DFT results

* barium carbonate (100) [Pnma]/beryllium fluoride (10-10) [P3121] heterointerface: r2SCAN+rVV10 with HSE06 band edges valence band offset ΔEv (positive if lower in the substrate) 4.26 eV, conduction band offset ΔEc (positive if lower in the substrate) -0.54 eV
* Zr3GeO8(001) [I-42m]/calcium pyrotantalate (100) [Fd-3m] heterointerface: r2SCAN+rVV10 with HSE06 band edges valence band offset ΔEv (positive if lower in the substrate) -3.16 eV, conduction band offset ΔEc (positive if lower in the substrate) -1.15 eV
* P21/m V2O5(001) on F-43m InSb(110): r2SCAN+rVV10 with HSE06 band edges valence band offset ΔEv (positive if lower in the substrate) -2.58 eV, conduction band offset ΔEc (positive if lower in the substrate) 0.17 eV
* germanium monosulfide (100) [Pnma]/magnesium sulfide (100) [Fm-3m] heterointerface: r2SCAN+rVV10 with HSE06 band edges valence band offset ΔEv (positive if lower in the substrate) 1.08 eV, conduction band offset ΔEc (positive if lower in the substrate) -1.07 eV
* potassium hexachloropalladate(IV) (100) [Fm-3m]/lead selenide (100) [Fm-3m] heterointerface: r2SCAN+rVV10 with HSE06 band edges valence band offset ΔEv (positive if lower in the substrate) -2.11 eV
* strontium selenide (100) [Fm-3m]/strontium hydride bromide (001) [P4/nmm] heterointerface: r2SCAN+rVV10 with HSE06 band edges valence band offset ΔEv (positive if lower in the substrate) 1.71 eV, conduction band offset ΔEc (positive if lower in the substrate) -0.12 eV
* magnesium orthosilicate (010) [Pnma]/HgCdTe2(100) [P-4m2] [zincblende (110)] heterointerface: r2SCAN+rVV10 with HSE06 band edges valence band offset ΔEv (positive if lower in the substrate) -2.72 eV, conduction band offset ΔEc (positive if lower in the substrate) 3.62 eV
* Fm-3m Rb2S(110) on R-3m SrCN2(01-12): r2SCAN+rVV10 with HSE06 band edges valence band offset ΔEv (positive if lower in the substrate) 0.45 eV, conduction band offset ΔEc (positive if lower in the substrate) -0.99 eV
* titanium dioxide (112) [I41/amd]/HfGeTe4(010) [Cmc21] heterointerface: r2SCAN+rVV10 with HSE06 band edges valence band offset ΔEv (positive if lower in the substrate) -3.35 eV, conduction band offset ΔEc (positive if lower in the substrate) -0.41 eV
* Sr3P4(010) [Fdd2]/germanium monosulfide (100) [Pnma] heterointerface: r2SCAN+rVV10 with HSE06 band edges valence band offset ΔEv (positive if lower in the substrate) 0.03 eV, conduction band offset ΔEc (positive if lower in the substrate) -0.16 eV
* F-43m BP(110) on F-43m SiC(110): r2SCAN+rVV10 with HSE06 band edges valence band offset ΔEv (positive if lower in the substrate) 1.56 eV
* Cu2CdGeTe4(001) [I-42m]/strontium zirconate (100) [Pm-3m] heterointerface: r2SCAN+rVV10 with HSE06 band edges valence band offset ΔEv (positive if lower in the substrate) 1.80 eV, conduction band offset ΔEc (positive if lower in the substrate) -2.53 eV
* P42/mnm MgF2(110) on Fm-3m Li2Te(110): r2SCAN+rVV10 with HSE06 band edges valence band offset ΔEv (positive if lower in the substrate) -6.02 eV, conduction band offset ΔEc (positive if lower in the substrate) 0.69 eV
* hafnium germanate (112) [I41/a]/KTbS2(0001) [R-3m] heterointerface: r2SCAN+rVV10 with HSE06 band edges (remark: 4f levels left out) valence band offset ΔEv (positive if lower in the substrate) -3.20 eV, conduction band offset ΔEc (positive if lower in the substrate) -0.09 eV
* zinc tin phosphide (101) [I-42d]/copper indium diselenide (101) [I-42d] heterointerface, lattice match 2: r2SCAN+rVV10 with dielectric-dependent hybrid r2SCAN band edges (remark: this method missed its lab check) valence band offset ΔEv (positive if lower in the substrate) 0.27 eV, conduction band offset ΔEc (positive if lower in the substrate) 1.27 eV
* F-43m CdTe(100) on Pa-3 MgSe2(100): r2SCAN+rVV10 with HSE06 band edges valence band offset ΔEv (positive if lower in the substrate) 0.37 eV, conduction band offset ΔEc (positive if lower in the substrate) -1.01 eV
* I-42d AgInS2(101) on I-42d MgGeAs2(101), fit 2: r2SCAN+rVV10 (remark: this method missed its lab check) valence band offset ΔEv (positive if lower in the substrate) -0.24 eV, conduction band offset ΔEc (positive if lower in the substrate) -0.67 eV
* AgScO2(01-12) [R-3m]/lanthanum copper oxysulfide (001) [P4/nmm] heterointerface: r2SCAN+rVV10 with HSE06 band edges valence band offset ΔEv (positive if lower in the substrate) -1.54 eV, conduction band offset ΔEc (positive if lower in the substrate) -0.87 eV
* barium germanate (001) [P212121]/AlInAs2(001) [P-4m2] [zincblende (100)] heterointerface: r2SCAN+rVV10 with HSE06 band edges valence band offset ΔEv (positive if lower in the substrate) -3.52 eV, conduction band offset ΔEc (positive if lower in the substrate) 0.59 eV
* calcium pyrotantalate (110) [Fd-3m]/LiTa3O8(110) [C2/c] heterointerface: r2SCAN+rVV10 with HSE06 band edges valence band offset ΔEv (positive if lower in the substrate) 1.51 eV, conduction band offset ΔEc (positive if lower in the substrate) 0.32 eV
* zinc indium selenide (100) [I-4]/calcium selenide (100) [Fm-3m] heterointerface: r2SCAN+rVV10 with HSE06 band edges valence band offset ΔEv (positive if lower in the substrate) -1.47 eV, conduction band offset ΔEc (positive if lower in the substrate) -2.50 eV
* P-4m2 InGaAs2(001) [zincblende (100)] on I-42d CuAlTe2(001), fit 4: r2SCAN+rVV10 with dielectric-dependent hybrid r2SCAN band edges (remark: not checked against measurements) valence band offset ΔEv (positive if lower in the substrate) -0.24 eV, conduction band offset ΔEc (positive if lower in the substrate) -1.89 eV
* lanthanum nitride (100) [Fm-3m]/Y2MoO6(100) [C2/c] heterointerface: r2SCAN+rVV10 with HSE06 band edges valence band offset ΔEv (positive if lower in the substrate) 2.06 eV, conduction band offset ΔEc (positive if lower in the substrate) -0.63 eV
* zirconium triselenide (001) [P21/m]/Ag2BaSnSe4(100) [I222] heterointerface: r2SCAN+rVV10 with HSE06 band edges valence band offset ΔEv (positive if lower in the substrate) -0.83 eV, conduction band offset ΔEc (positive if lower in the substrate) -0.76 eV
* silver gallium selenide (103) [I-42d]/silver indium sulfide (103) [I-42d] heterointerface, lattice match 4: r2SCAN+rVV10 with HSE06 band edges (remark: not checked against measurements) valence band offset ΔEv (positive if lower in the substrate) 0.36 eV, conduction band offset ΔEc (positive if lower in the substrate) 0.29 eV
* cadmium sulfide (100) [F-43m]/copper(I) iodide (100) [F-43m] heterointerface, lattice match 2: HSE (remark: not checked against measurements) valence band offset ΔEv (positive if lower in the substrate) -1.83 eV, conduction band offset ΔEc (positive if lower in the substrate) -2.27 eV
* alumina(11-23) [R-3c]/CaGeN2(110) [I-42d] heterointerface: r2SCAN+rVV10 with HSE06 band edges valence band offset ΔEv (positive if lower in the substrate) -2.42 eV, conduction band offset ΔEc (positive if lower in the substrate) 1.76 eV
* MgAl2C2(10-11) [P-3m1]/aluminum phosphide (110) [F-43m] heterointerface: r2SCAN+rVV10 with HSE06 band edges valence band offset ΔEv (positive if lower in the substrate) 0.86 eV, conduction band offset ΔEc (positive if lower in the substrate) 1.12 eV
* YNiSb(100) [F-43m]/lanthanum oxyorthosilicate (010) [P21/c] heterointerface: r2SCAN+rVV10 with HSE06 band edges valence band offset ΔEv (positive if lower in the substrate) 3.89 eV, conduction band offset ΔEc (positive if lower in the substrate) -1.95 eV
* copper gallium diselenide (103) [I-42d]/copper indium diselenide (103) [I-42d] heterointerface, lattice match 2: r2SCAN+rVV10 with HSE06 band edges (remark: not checked against measurements) valence band offset ΔEv (positive if lower in the substrate) 0.01 eV, conduction band offset ΔEc (positive if lower in the substrate) 0.63 eV
* beryllium telluride (110) [F-43m]/copper indium diselenide (110) [I-42d] heterointerface, lattice match 2: r2SCAN+rVV10 with HSE06 band edges (remark: this method missed its lab check) valence band offset ΔEv (positive if lower in the substrate) -0.22 eV, conduction band offset ΔEc (positive if lower in the substrate) 1.42 eV
* strontium tungstate (101) [I41/a]/indium monoselenide (0001) [P-6m2] heterointerface: r2SCAN+rVV10 with HSE06 band edges valence band offset ΔEv (positive if lower in the substrate) -1.20 eV, conduction band offset ΔEc (positive if lower in the substrate) 3.64 eV